Within DFT (PBEsol), Ca1 Co1 O6 Pt1 (space group P312) is found to have a bulk modulus of 112 GPa.